formula & system & functional & remark & result \\
\hline
P-doped silica glass (PSG, atomic P/Si = 1/8, Si$_{32}$P$_{4}$O$_{74}$ supercell) & reaction P-O + HCl → P-Cl + H-O of one molecule with one P-O bond, for one 1.58 Å P–O bond chosen for a low-energy transition state, attacked P bonded to 4 O, leaving O bonded to 1 P and 1 Si with a bond angle of 137° & r2SCAN+rVV10 & this method missed its lab check on reaction energies; the glass is a bond-switching model & free energy of reaction (each gas at 1 bar, 25 °C) 0.54 eV; free energy of reaction (each gas at 1 bar, 400 °C) 1.12 eV; free energy of reaction (each gas at 1 bar, 900 °C) 1.85 eV \\
porous carbon-doped oxide (SiCOH) with a methyl-to-silicon ratio of 2:3 (Si$_{27}$C$_{18}$O$_{45}$H$_{54}$ supercell) & reaction Si-CH3 + HCl → Si-Cl + CH4 of one molecule with one Si-CH3 bond, at one 1.84 Å bond picked for a low transition state, with the attacked Si bonded to O at 1.61, O at 1.63, O at 1.63 and C at 1.84 Å, and the leaving C to 3 H and 1 Si at angles of 111°, 111° and 112° to the bond & r2SCAN+rVV10 & this method missed its lab check on reaction energies; the glass is a bond-switching model & free energy of reaction (each gas at 1 bar, with the by-product removed to the gas, 25 °C) -0.99 eV; free energy of reaction (each gas at 1 bar, with the by-product removed to the gas, 400 °C) -0.94 eV; free energy of reaction (each gas at 1 bar, with the by-product removed to the gas, 900 °C) -0.84 eV \\
amorphous Al$_{2}$O$_{3}$ network & reaction Al-O + HBr → Al-Br + H-O of one molecule with one Al-O bond, breaking one 1.77 Å bond, chosen for its low saddle-point energy, between an attacked Al with 4 O ligands and a leaving O linking 3 Al at 91° and 138° to the bond & r2SCAN+rVV10 & this method missed its lab check on reaction energies; a learned potential made the glass; other bonds change too; the search is unsure in glasses with a metal; the molecule falls apart with no barrier; the attacked bond doesn't fully break & free energy of reaction (each gas at 1 bar, 25 °C) 0.80 eV; free energy of reaction (each gas at 1 bar, 400 °C) 1.41 eV; free energy of reaction (each gas at 1 bar, 900 °C) 2.19 eV \\
amorphous Hf$_{2}$Si$_{2}$O$_{5}$N$_{2}$ network & reaction Hf-N + H2O → Hf-OH + H-N of one molecule with one Hf-N bond, one typical 2.12 Å bond, attacked Hf coordination: 3 O + 2 N, leaving N coordination: 1 Si + 2 Hf, angles to the bond at that N: 99°, 135° & r2SCAN+rVV10 & this method missed its lab check on reaction energies; a learned potential made the glass; other bonds change too; the search is unsure in glasses with a metal; the attacked bond doesn't fully break & free energy of reaction (each gas at 1 bar, 25 °C) 0.76 eV; free energy of reaction (each gas at 1 bar, 400 °C) 1.41 eV; free energy of reaction (each gas at 1 bar, 900 °C) 2.24 eV \\